Calculated properties

We ran r²SCAN+rVV10 on C18H12F4I2N2 (space group P-1) and found that its C 2p orbital occupancy per atom is 2.7, its DOS-weighted average of E − E_VBM over occupied C 2p states is -5.10 eV, its H 1s orbital occupancy per atom is 0.7, its DOS-weighted average of E − E_VBM over occupied H 1s states is -5.66 eV, its N 2p orbital occupancy per atom is 3.6 and its DOS-weighted average of E − E_VBM over occupied N 2p states is -3.88 eV. When InAuBa (space group P-6m2) is calculated with r²SCAN, the shortest Au–In bond length is 2.83 Å and the shortest Ba–Au bond length is 3.62 Å. We ran r²SCAN on CuCm3SnS7 (space group P63) and found that its total magnetic moment is 7 μB per formula unit and its μ_0M_s is 0.31 T. We ran r²SCAN on AgCuSe (space group C2/m) and found that its fraction of incident sunlight absorbed by an opaque specimen is 66 %, its luminous transmittance T_lum for a 10 nm thin film is 52 %, its spectral width of the hyperbolic regime is 0.00 eV and its interband ε_2 averaged over 800–2500 nm is 5.0. When Au3SrSb (space group Cmcm) is calculated with r²SCAN+rVV10, the Re ε_r at 633 nm wavelength is -7.6 and the ε_2 at 633 nm is 15. We ran r²SCAN on Al3Ga4AuBa2 (space group P-4m2) and found that its unscreened plasma frequency is 4.30 eV, its r.m.s. Fermi speed is 6.86 ×10⁵ m/s, its ρ_0 × λ is 19.5 ×10⁻¹⁶ Ω m², its ħω_p,min is 2.97 eV, its Drude plasma energy (maximum over directions) is 4.83 eV and its resistivity scaling figure of merit ρλ for the best axis is 15.5 ×10⁻¹⁶ Ω m². We ran r²SCAN+rVV10 shifted to the HSE06 gap on C10H8CdClN3O2 (space group P-1) and found that its refractive index at 589 nm in a direction 41° from the b axis is 1.60, its principal refractive index at 589 nm (axis inclined 30° to c) is 1.86 and its 589 nm refractive index along an indicatrix axis inclined at 46° to a is 2.05. We ran HSE06 on C18H22I2N2O7 (space group C2) and found that its computed smallest valence-to-conduction band separation at the same k-point is 4.75 eV, its computed fundamental gap including spin–orbit effects is 4.65 eV and its computed min. direct gap (incl. SOC) is 4.72 eV.